Calculated properties

Within DFT (PBE), Be8Cu2MgCd (P-4m2) (superlattice with 1/1 periodicity) is found to have an average volume per atom of 10 A^3/atom.

Sc2AlGaN4 (P4/mmm) (superlattice with 1/1 periodicity) was studied in SevenNet-0 (machine-learned potential), where its Voigt–Reuss–Hill shear modulus equals 139.1 GPa, its Young's modulus (Voigt–Reuss–Hill average) equals 344.1 GPa, its C11 equals 434.1 GPa, its C12 equals 127.5 GPa, its C13 equals 115.2 GPa and its C33 equals 382.2 GPa.

Li4Hf2TaV (Pmm2) (superlattice with 2/2 periodicity) was studied in DFT (PBEsol), where its mean separation ⟨d⟩ between vanadium and its 12 closest neighbors equals 2.915 Å.

Within DFT (PBEsol), Sr2TiSnO6 (P4/mmm) is found to have a formation energy of -2.8 eV per atom.

Within DFT-LDA, TaWCN (P3m1) (1 + 1 superlattice) is found to have a formation energy of -0.2 eV per atom.

Within CHGNet 0.3.0 (machine-learned potential), SnGeSeS (Pm) (2 + 2 superlattice) (remark: doubtful: it relaxed to a cell whose proportions differ from the given one's by over 8%) is found to have an average volume per atom of 25 A^3/atom.

PdRuNi2Ge2Si2 (Pm) (superlattice with 2/2 periodicity) was studied in DFT-LDA, where its average volume per atom equals 13 A^3/atom.

Ba2Sb (I4/mmm) was studied in DFT (r2SCAN), where its formation energy equals -1.1 eV per atom.

Within DFT (PBE), MoWAl2N4 (P3m1) (superlattice with 1/1 periodicity) is found to have a DOS within ~0.4 eV of E_F of 0.581 states/eV per atom.

WMoS2Te2 (P3m1) was studied in PET-MAD-S 1.6+D3(BJ) (machine-learned potential), where its average volume per atom equals 21 A^3/atom.

Within PET-OMat-S (machine-learned potential), Ag2Ga2SeSTe2 (P3m1) (1 + 1 superlattice) is found to have an average volume per atom of 23 A^3/atom.

Within DFT (PBEsol), MnCoP4 (P2/m) is found to have a net magnetization of 0.1 μ_B/atom.